Relaxed structures from a DFT study of NH2 adsorbed on Ir(211) precovered with 1.8 CH2CHCH2 per nm²

They can include metastable forms and reference structures, such as a clean host or a free molecule. Learned potentials proposed many of the starting structures, and made any amorphous part.

A slab (C6H12Ir72N), relaxed in rev-vdW-DF2 with the first 36 atoms held:
91
Lattice="10.5678 0 0 -2.1136 10.3543 0 0 0 25" pbc="T T F"
Ir 9.511 0.863 6
Ir 7.397 2.589 6
Ir 5.284 4.314 6
Ir 3.17 6.04 6
Ir 1.057 7.766 6
Ir -1.057 9.492 6
Ir 3.523 0 6.788
Ir 1.409 1.726 6.788
Ir -0.705 3.451 6.788
Ir 7.75 5.177 6.788
Ir 5.636 6.903 6.788
Ir 3.523 8.629 6.788
Ir 5.988 0.863 7.575
Ir 3.875 2.589 7.575
Ir 1.761 4.314 7.575
Ir -0.352 6.04 7.575
Ir 8.102 7.766 7.575
Ir 5.988 9.492 7.575
Ir 0 0 8.363
Ir 8.454 1.726 8.363
Ir 6.341 3.451 8.363
Ir 4.227 5.177 8.363
Ir 2.114 6.903 8.363
Ir 0 8.629 8.363
Ir 2.466 0.863 9.151
Ir 0.352 2.589 9.151
Ir 8.806 4.314 9.151
Ir 6.693 6.04 9.151
Ir 4.579 7.766 9.151
Ir 2.466 9.492 9.151
Ir 7.045 0 9.938
Ir 4.932 1.726 9.938
Ir 2.818 3.451 9.938
Ir 0.705 5.177 9.938
Ir -1.409 6.903 9.938
Ir 7.045 8.629 9.938
Ir 9.492 0.841 10.715
Ir 7.381 2.568 10.714
Ir 5.271 4.298 10.712
Ir 3.155 6.019 10.72
Ir 1.041 7.741 10.714
Ir -1.073 9.468 10.708
Ir 1.392 1.708 11.459
Ir 9.853 3.43 11.461
Ir 7.74 5.161 11.459
Ir 5.622 6.885 11.462
Ir 3.51 8.612 11.459
Ir 1.395 10.332 11.456
Ir 6.003 0.876 12.305
Ir 3.88 2.601 12.26
Ir 1.765 4.328 12.314
Ir -0.33 6.042 12.274
Ir 8.107 7.795 12.301
Ir 5.988 9.511 12.282
Ir 0.005 0.004 13.121
Ir 8.467 1.739 13.123
Ir 6.357 3.469 13.126
Ir 4.238 5.189 13.129
Ir 2.123 6.921 13.126
Ir 0.01 8.63 13.123
Ir 2.435 0.817 13.762
Ir 0.346 2.558 13.772
Ir 8.804 4.295 13.774
Ir 6.696 6.029 13.783
Ir 4.562 7.75 13.771
Ir 2.454 9.479 13.772
Ir 4.871 1.681 14.536
Ir 2.791 3.364 14.532
Ir 9.119 6.812 14.538
Ir 0.697 5.127 14.587
Ir 6.996 8.555 14.551
Ir 4.857 10.335 14.574
N 4.028 2.767 16.111
H 8.319 1.494 16.364
C 0.589 6.383 16.438
H 1.515 6.967 16.4
H 8.074 10.136 16.432
C 7.578 0.693 16.472
H 4.62 3.499 16.514
C -0.672 7.14 16.462
C 7.348 9.312 16.477
H -0.539 8.22 16.607
C 5.955 9.703 16.612
C 0.674 4.99 16.737
H 3.583 2.217 16.849
H 6.702 0.966 17.066
H -0.221 4.466 17.088
H 1.616 4.596 17.121
H 9.139 6.723 17.146
H 7.664 8.49 17.127
H 5.28 8.963 17.053

A slab (C6H12Ir72N), relaxed in rev-vdW-DF2 with the first 36 atoms held:
91
Lattice="10.5678 0 0 -2.1136 10.3543 0 0 0 25" pbc="T T F"
Ir 9.511 0.863 6
Ir 7.397 2.589 6
Ir 5.284 4.314 6
Ir 3.17 6.04 6
Ir 1.057 7.766 6
Ir -1.057 9.492 6
Ir 3.523 0 6.788
Ir 1.409 1.726 6.788
Ir -0.705 3.451 6.788
Ir 7.75 5.177 6.788
Ir 5.636 6.903 6.788
Ir 3.523 8.629 6.788
Ir 5.988 0.863 7.575
Ir 3.875 2.589 7.575
Ir 1.761 4.314 7.575
Ir -0.352 6.04 7.575
Ir 8.102 7.766 7.575
Ir 5.988 9.492 7.575
Ir 0 0 8.363
Ir 8.454 1.726 8.363
Ir 6.341 3.451 8.363
Ir 4.227 5.177 8.363
Ir 2.114 6.903 8.363
Ir 0 8.629 8.363
Ir 2.466 0.863 9.151
Ir 0.352 2.589 9.151
Ir 8.806 4.314 9.151
Ir 6.693 6.04 9.151
Ir 4.579 7.766 9.151
Ir 2.466 9.492 9.151
Ir 7.045 0 9.938
Ir 4.932 1.726 9.938
Ir 2.818 3.451 9.938
Ir 0.705 5.177 9.938
Ir -1.409 6.903 9.938
Ir 7.045 8.629 9.938
Ir 9.49 0.842 10.714
Ir 7.38 2.569 10.72
Ir 5.271 4.299 10.712
Ir 3.153 6.02 10.715
Ir 1.039 7.743 10.715
Ir -1.076 9.47 10.708
Ir 1.39 1.707 11.456
Ir 9.85 3.436 11.459
Ir 7.734 5.16 11.462
Ir 5.622 6.89 11.459
Ir 3.503 8.614 11.461
Ir 1.396 10.334 11.459
Ir 6.001 0.868 12.314
Ir 3.886 2.596 12.26
Ir 1.771 4.331 12.305
Ir -0.334 6.043 12.283
Ir 8.129 7.776 12.301
Ir 5.986 9.513 12.274
Ir 0 0.009 13.122
Ir 8.469 1.738 13.125
Ir 6.349 3.464 13.129
Ir 4.24 5.196 13.126
Ir 2.124 6.918 13.124
Ir 0.003 8.634 13.121
Ir 2.427 0.824 13.762
Ir 0.342 2.573 13.772
Ir 8.794 4.294 13.771
Ir 6.681 6.04 13.783
Ir 4.561 7.76 13.775
Ir 2.438 9.479 13.773
Ir 4.851 1.682 14.532
Ir 2.786 3.383 14.536
Ir 6.965 8.57 14.537
Ir 0.698 5.097 14.573
Ir 9.096 6.839 14.552
Ir 4.885 10.338 14.588
N 4.025 2.783 16.108
C 8.263 0.136 16.431
H 8.66 1.156 16.382
H 1.9 6.706 16.384
H -0.147 8.209 16.444
H 4.626 3.511 16.503
C 1.256 5.823 16.481
C -0.812 7.334 16.483
C 7.133 9.398 16.459
C -0.159 6.043 16.613
H 8.168 9.736 16.604
C 4.767 10.313 16.738
H 3.579 2.242 16.852
H -0.756 5.235 17.043
H 6.318 0.813 17.119
H 1.689 5.014 17.075
H 8.884 7.481 17.128
H 6.869 8.575 17.144
H 4.421 9.339 17.101

A slab (C6H12Ir72N), relaxed in rev-vdW-DF2 with the first 36 atoms held:
91
Lattice="10.5678 0 0 -2.1136 10.3543 0 0 0 25" pbc="T T F"
Ir 9.511 0.863 6
Ir 7.397 2.589 6
Ir 5.284 4.314 6
Ir 3.17 6.04 6
Ir 1.057 7.766 6
Ir -1.057 9.492 6
Ir 3.523 0 6.788
Ir 1.409 1.726 6.788
Ir -0.705 3.451 6.788
Ir 7.75 5.177 6.788
Ir 5.636 6.903 6.788
Ir 3.523 8.629 6.788
Ir 5.988 0.863 7.575
Ir 3.875 2.589 7.575
Ir 1.761 4.314 7.575
Ir -0.352 6.04 7.575
Ir 8.102 7.766 7.575
Ir 5.988 9.492 7.575
Ir 0 0 8.363
Ir 8.454 1.726 8.363
Ir 6.341 3.451 8.363
Ir 4.227 5.177 8.363
Ir 2.114 6.903 8.363
Ir 0 8.629 8.363
Ir 2.466 0.863 9.151
Ir 0.352 2.589 9.151
Ir 8.806 4.314 9.151
Ir 6.693 6.04 9.151
Ir 4.579 7.766 9.151
Ir 2.466 9.492 9.151
Ir 7.045 0 9.938
Ir 4.932 1.726 9.938
Ir 2.818 3.451 9.938
Ir 0.705 5.177 9.938
Ir -1.409 6.903 9.938
Ir 7.045 8.629 9.938
Ir 9.49 0.843 10.714
Ir 7.381 2.568 10.72
Ir 5.271 4.299 10.716
Ir 3.154 6.02 10.72
Ir 1.041 7.741 10.714
Ir -1.073 9.471 10.706
Ir 1.39 1.709 11.458
Ir 9.854 3.433 11.461
Ir 7.737 5.161 11.461
Ir 5.623 6.887 11.461
Ir 3.507 8.615 11.461
Ir 1.397 10.332 11.458
Ir 6.002 0.87 12.315
Ir 3.885 2.6 12.267
Ir 1.766 4.328 12.315
Ir -0.334 6.042 12.276
Ir 8.121 7.789 12.282
Ir 5.986 9.51 12.276
Ir 0.001 0.001 13.12
Ir 8.471 1.739 13.129
Ir 6.359 3.466 13.13
Ir 4.238 5.197 13.13
Ir 2.124 6.921 13.129
Ir 0.001 8.63 13.12
Ir 2.429 0.818 13.761
Ir 0.343 2.559 13.772
Ir 8.805 4.294 13.777
Ir 6.697 6.045 13.783
Ir 4.56 7.76 13.776
Ir 2.438 9.476 13.772
Ir 4.856 1.68 14.534
Ir 2.788 3.368 14.534
Ir 9.107 6.815 14.54
Ir 6.969 8.56 14.539
Ir 0.699 5.127 14.59
Ir 4.884 10.336 14.589
N 4.013 2.758 16.118
C 8.293 0.086 16.438
H 8.701 1.102 16.379
C 0.542 6.432 16.432
H 1.448 7.045 16.36
H 4.607 3.484 16.529
C -0.736 7.154 16.476
C 7.155 9.343 16.474
H -0.629 8.235 16.632
H 8.191 9.675 16.625
C 0.689 5.046 16.74
C 4.793 10.285 16.739
H 3.562 2.206 16.85
H 6.36 0.792 17.126
H -0.179 4.491 17.113
H 1.652 4.699 17.12
H 4.435 9.314 17.098
H 9.082 6.713 17.153
H 6.888 8.517 17.152

A slab (C6H12Ir72N), relaxed in rev-vdW-DF2 with the first 36 atoms held:
91
Lattice="10.5678 0 0 -2.1136 10.3543 0 0 0 25" pbc="T T F"
Ir 9.511 0.863 6
Ir 7.397 2.589 6
Ir 5.284 4.314 6
Ir 3.17 6.04 6
Ir 1.057 7.766 6
Ir -1.057 9.492 6
Ir 3.523 0 6.788
Ir 1.409 1.726 6.788
Ir -0.705 3.451 6.788
Ir 7.75 5.177 6.788
Ir 5.636 6.903 6.788
Ir 3.523 8.629 6.788
Ir 5.988 0.863 7.575
Ir 3.875 2.589 7.575
Ir 1.761 4.314 7.575
Ir -0.352 6.04 7.575
Ir 8.102 7.766 7.575
Ir 5.988 9.492 7.575
Ir 0 0 8.363
Ir 8.454 1.726 8.363
Ir 6.341 3.451 8.363
Ir 4.227 5.177 8.363
Ir 2.114 6.903 8.363
Ir 0 8.629 8.363
Ir 2.466 0.863 9.151
Ir 0.352 2.589 9.151
Ir 8.806 4.314 9.151
Ir 6.693 6.04 9.151
Ir 4.579 7.766 9.151
Ir 2.466 9.492 9.151
Ir 7.045 0 9.938
Ir 4.932 1.726 9.938
Ir 2.818 3.451 9.938
Ir 0.705 5.177 9.938
Ir -1.409 6.903 9.938
Ir 7.045 8.629 9.938
Ir 9.492 0.84 10.712
Ir 7.378 2.567 10.716
Ir 5.268 4.294 10.715
Ir 3.158 6.024 10.708
Ir 1.041 7.745 10.713
Ir -1.074 9.469 10.714
Ir 1.395 1.706 11.457
Ir 9.846 3.431 11.458
Ir 7.736 5.158 11.46
Ir 5.624 6.885 11.461
Ir 3.509 8.614 11.46
Ir 1.393 10.337 11.46
Ir 5.985 0.888 12.282
Ir 3.889 2.598 12.302
Ir 1.769 4.322 12.254
Ir -0.344 6.055 12.303
Ir 8.124 7.77 12.282
Ir 6.009 9.508 12.318
Ir 0.013 0.008 13.12
Ir 8.454 1.737 13.132
Ir 6.353 3.465 13.122
Ir 4.236 5.191 13.124
Ir 2.126 6.912 13.121
Ir 0.013 8.644 13.122
Ir 2.459 0.855 13.773
Ir 0.32 2.548 13.763
Ir 8.798 4.302 13.774
Ir 6.682 6.023 13.771
Ir 4.569 7.751 13.782
Ir 2.45 9.47 13.768
Ir 2.752 3.408 14.531
Ir 0.675 5.104 14.532
Ir 4.852 10.276 14.547
Ir 4.87 1.718 14.585
Ir 9.161 6.824 14.574
Ir 6.997 8.568 14.552
N 1.921 4.513 16.102
H -0.119 8.411 16.343
H 8.45 9.954 16.339
H 6.234 3.226 16.384
C 7.758 9.107 16.436
C 7.071 0.572 16.542
C 5.41 2.512 16.493
H 2.518 5.247 16.495
C -0.783 7.547 16.463
C 5.722 1.126 16.644
H 7.885 1.306 16.636
C 8.377 7.802 16.603
H 1.479 3.972 16.848
H 4.532 2.901 17.013
H 4.954 0.466 17.058
H -0.363 6.734 17.062
H 7.767 7.026 17.072
H 6.925 9.312 17.113
H 5.114 10.041 17.171
